Compound  Symmetry  Method  Result
CaBeO2  P3121  r2SCAN meta-GGA  Debye-averaged speed of sound 5.75 km s⁻¹; highest acoustic velocity v_max over all propagation directions 9.24 km s⁻¹; minimum sound velocity over all directions 4.84 km s⁻¹; polycrystalline specific acoustic impedance ρv_L 28.8 MRayl; minimum lattice thermal conductivity at 300 K (Cahill model) 1.56 W/m-K
ScTaOs2  Fm-3m  r2SCAN meta-GGA  D_calc 15.68 g/cm^3; E_compound − E_competing phases -92 meV/atom; E_coh 7.66 eV per atom; density of states at the Fermi energy 0.09 per eV per atom